DFT results

At the DFT-r2SCAN level, the O-O pair (Oᵢ–Oᵢ) in 4H-silicon carbide (4H polytype, charge 0, on the C site with 4 Si at 1.88 to 1.90 Å) (remark: such values missed their lab check) shows an initial-state C 1s binding-energy shift from the perfect crystal (one atom 0.9 Å from the defect's centre) of 2.69 eV, an initial-state Si 2p binding-energy shift from the perfect crystal (one atom 1.5 Å from the defect's centre) of 0.60 eV, an initial-state Si 2p binding-energy shift from the perfect crystal (mean over 2 atoms 2.4 Å from the defect's centre) of -0.26 eV, an initial-state C 1s binding-energy shift from the perfect crystal (mean over 2 atoms 2.6 Å from the defect's centre) of -0.44 eV, an initial-state Si 2p binding-energy shift from the perfect crystal (one atom 2.7 Å from the defect's centre) of 0.61 eV and an initial-state C 1s binding-energy shift from the perfect crystal (one atom 2.9 Å from the defect's centre) of -0.14 eV.

At the DFT-r2SCAN level, the O-O pair (O_C–O_C) in diamond (carbon) (charge +2) (remark: such values missed their lab check) shows an initial-state C 1s binding-energy shift from the perfect crystal (mean over 6 atoms 2.0 Å from the defect's centre) of 3.43 eV, an initial-state C 1s binding-energy shift from the perfect crystal (mean over 4 atoms 2.6 Å from the defect's centre) of 1.81 eV and an initial-state C 1s binding-energy shift from the perfect crystal (mean over 6 atoms 3.2 Å from the defect's centre) of 1.41 eV.